Calculated properties

FeErC2 (Amm2, orthorhombic) was studied in PBEsol+DMFT at 600 K with a fixed double counting, paramagnetic (remark: 4f levels left out; 4f moments left out), where its paramagnet's gap by DMFT equals 0.0 eV, its mass enhancement by DMFT equals 1.6, its electronic heat capacity coefficient γ by DMFT, per formula unit equals 13.7 mJ/(mol K²), its instantaneous local moment by DMFT equals 1.84 μB and its lasting local moment by DMFT equals 0.6 μB.